Computed values

Compound, Space group, Method, Formation energy [eV per atom]
YPd5Sn, P4/mmm, DFT-r2SCAN, -0.71